| compound | space group | case | measured | method | remark | static ε<sub>r</sub> |
|---|---|---|---|---|---|---|
| Fr2Na3Br4Cl | C2/m | - | - | GGA-PBEsol | - | 6 |
| monoclinic ordered BeSiAs<sub>1.5</sub>P<sub>0.5</sub> | C2, No. 5 | - | - | GGA-PBEsol | doubtful | 12 |
| tetragonal ordered MgSe<sub>0.2</sub>Te<sub>0.8</sub> | I-4m2, No. 119 | - | - | r2SCAN+D3(BJ) | - | 7 |
| cubic GePdTi | F-43m, No. 216 | - | - | GGA-PBEsol | - | 26 |
| Zn4SSe3 | P3m1 | -1.5% biaxial strain in the (0001) plane, other dimensions held | - | r²SCAN | - | 9 |
| cubic GaH<sub>4</sub>Rb | F-43m, No. 216 | - | - | r²SCAN | - | 5 |
| trigonal CuLaS<sub>2</sub> | P3m1, No. 156 | at 3 GPa | - | r²SCAN | - | 14 |
| scheelite-type MoO<sub>4</sub>Sr | I4<sub>1</sub>/a, No. 88 | +3% biaxial strain in the (100) plane | unstrained MoO4Sr (I41/a): static permittivity = 9.49 (ceramic, microwave frequency) | GGA-PBEsol | - | 11 |